Simulation summary

| Compound | Symmetry | System | Theory | Remark | 300 K lattice thermal conductivity k_⊥c [W m-1 K-1] | c-axis lattice thermal conductivity κ_L at 300 K [W m-1 K-1] |
|---|---|---|---|---|---|---|
| 4H-SiC | #186 | iron atom occupying a silicon lattice site, 4H polytype, hexagonal (h) Si site, charge +2, 2 unpaired electrons, no free-carrier scattering, 1e20 defects/cm³ | HSE06 (partly with r2SCAN force constants) + T-matrix and Boltzmann transport | the same calculation in r2SCAN missed its lab check on dopants that give free carriers; the defect's scattering is probably a little low; leaves out scattering by the defect's spin or reorientation; from a small supercell, whose images affect the defect strongly | 236 | 210 |